At the PBEsol level, the (110) surface of InAlN2 in I-42d (5.0 Å film) shows an average nearest-neighbor distance ⟨dNN⟩ of 1.889 angstrom, a height difference between the highest and lowest nuclei in the film of 3.688 angstrom and a smallest interatomic separation of 1.803 angstrom.
At the PBEsol level, the (100) surface of La3Pb7 in Cmmm (4.8 Å film) shows an average nearest-neighbor distance ⟨dNN⟩ of 3.256 angstrom, a height difference between the highest and lowest nuclei in the film of 3.155 angstrom and a smallest interatomic separation of 3.055 angstrom.
According to PBEsol, the (0001) surface of D019 MgCd3 in P63/mmc (5.0 Å film) has an average nearest-neighbor distance ⟨dNN⟩ of 3.067 angstrom, a height difference between the highest and lowest nuclei in the film of 2.668 angstrom and a smallest interatomic separation of 3.064 angstrom.
At the PBE level, the (11-20) surface plane of AuInSeTe in R3m (slab thickness = 4.5 Å) shows an average nearest-neighbor distance ⟨dNN⟩ of 2.607 angstrom, a height difference between the highest and lowest nuclei in the film of 3.443 angstrom and a smallest interatomic separation of 2.586 angstrom.
At the rev-vdW-DF2 level, a sheet of α-MoO3 in Pnma (2 layers) shows an average nearest-neighbor distance ⟨dNN⟩ of 1.769 angstrom, an out-of-plane distance between the outermost atoms of 13.50 angstrom and an average interlayer spacing of 7.195 angstrom.
At the PBEsol level, the (0001) surface plane of Cu3Sn in P63/mmc (slab thickness = 8.5 Å) shows an average nearest-neighbor distance ⟨dNN⟩ of 2.600 angstrom, a height difference between the highest and lowest nuclei in the film of 6.726 angstrom and a smallest interatomic separation of 2.552 angstrom.
According to PBE, the (010) surface plane of HfTiSi4 in Amm2 (slab thickness = 5.4 Å) has an average nearest-neighbor distance ⟨dNN⟩ of 2.518 angstrom, a height difference between the highest and lowest nuclei in the film of 3.882 angstrom and a smallest interatomic separation of 2.368 angstrom.
At the PBE level, the (10-11) surface plane of LaAl2Pb2 in P-3m1 (slab thickness = 10.9 Å) shows an average nearest-neighbor distance ⟨dNN⟩ of 2.946 angstrom, a height difference between the highest and lowest nuclei in the film of 9.027 angstrom and a smallest interatomic separation of 2.864 angstrom.